Q: What does vdW-DF2 give for the (101) face of Y2Sc4Sn3O2 [I4/mmm] (12.8 Å film)?
A: The D(E) averaged from about 0.2 eV below to about 0.2 eV above EF is 0.690 states/eV per atom.

Q: What does HISS give for the (101) face of Nb5VW4 [P4/mmm] (12.5 Å film)?
A: The D(E) averaged from about 0.2 eV below to about 0.2 eV above EF is 0.642 states/eV per atom.

Task: estimate the HSE06 hybrid DFT result for the (100) face of Cu8P [I4/mmm] (15.1 Å film).
Answer: D(E) averaged from about 0.2 eV below to about 0.2 eV above EF 0.245 states/eV per atom

Q: What does r²SCAN+rVV10 give for Pt5NiGe3 [Amm2]?
A: The D(E) averaged from about 0.2 eV below to about 0.2 eV above EF is 0.258 states/eV per atom.